Simulation summary

HSE06 run on ZnSiO3 [#72] finished: theoretical VBM–CBM gap = 5.39 eV